First-principles data

## Ti3Fe5RuSi3 in Imm2
PET-OMat-S+D3(BJ) (machine-learned potential) results
compression modulus: 249 GPa

## FePd4 in I4/m
EAM (force field) results
compression modulus: 200 GPa

## Sn₂BiSbSe₂S₃ in Cm, #8
PET-OMAD-S+D3(BJ) (machine-learned potential) results
compression modulus: 47 GPa

## ordered BaMg₀.₇₅Cd₀.₂₅ in Im3̄m, #229
PBEsol results
compression modulus: 19 GPa